{"formula": "CoFeP₂O₇", "sg": "P1", "xc": "r²SCAN+U", "mean spins with what they induce (Co) [μB]": 3, "mean spins with what they induce (Fe) [μB]": 4}
{"formula": "potassium lutetium sulfide (KLuS₂)", "sg": "R-3m", "xc": "DFT (r2SCAN)", "band centre from the valence band top (filled shells, S 3p) [eV]": -1.67}